HSE06 on r²SCAN geometries predicts that an In atom (bonded to 5 O; to 4 O without the defect; 3.65 Å from the defect) at an O vacancy holding one H (charge -1; as H on metal; the missing O was bonded to 1 In, 1 Ga and 1 Zn; nearest metals Zn at 1.6 Å, Ga at 2.1 Å, In at 2.7 Å, In at 3.6 Å and In at 3.7 Å) in amorphous InGaZnO4 of low density (5.24 g/cm³) (remark: such values missed their lab check, which had only other elements; a learned potential made the glass; metals trap two of the electrons, and in HSE06 such forms are almost never as stable as charge +1; includes a lasting rearrangement of the glass) has a quadrupole coupling C_Q of ¹¹⁵In of 383 MHz.